When scheelite strontium tungstate (space group I4₁/a) is calculated with HSE06+D3, the highest phonon at Γ with LO-TO splitting is 964 cm⁻¹.